* WSi2 (I4/mmm), Co on Si's site: r2SCAN Bader charge of Co 0.02 e, magnetic moment of Co 1.63 μB, relaxation volume 0.8 Å³, shortest Co-Si distance 2.48 Å, shortest Co-W distance 2.65 Å